First-principles data

Formula, Symmetry, System, Theory, Remark, Result
niobium mononitride, P-6m2, zirconium on the niobium site (ZrNb), DFT-r2SCAN, -, Bader charge on Zr 1.82 e; Zr magnetic moment 0 μB; relaxation volume 2.5 Å^3; shortest Zr-N interatomic distance 2.27 Å; shortest Zr-Nb interatomic distance 2.89 Å
hydroxylated anatase TiO2 (001) facet with 4.7 singly coordinated OH groups per nm², -, "Zr atom (in Cl3Zr; bonded to 3 Cl, and to 2 O of the surface) of the adsorbed product of the step O-H* + ZrCl4 → O-ZrCl3* + HCl, θ = 0.78 nm⁻²", r2SCAN on r2SCAN+rVV10 geometries, the real surface's full reconstruction is left out; the product may have lower forms, Bader effective charge of zirconium in the ground state 2.48 e; Bader charge of Zr with the core hole (hole charge included) 2.45 e; adsorbate Bader electron gain in the core-hole state (overstates charge transfer) 0.38